{"formula": "Sc6Ni2Si", "sg": "P-62m", "xc": "r2SCAN meta-GGA", "formation energy [eV per atom]": -0.4}
{"formula": "tetragonal ordered ZnSe0.8S0.2", "sg": "I-4", "xc": "r2SCAN+rVV10", "formation energy [eV per atom]": -0.9}
{"formula": "hexagonal Pt2Te", "sg": "P63/mmc", "xc": "r2SCAN meta-GGA", "formation energy [eV per atom]": -0.2}
{"formula": "orthorhombic ReIrBe", "sg": "Ima2", "case": "spin-paired calculation", "xc": "r2SCAN meta-GGA", "formation energy [eV per atom]": -0.3}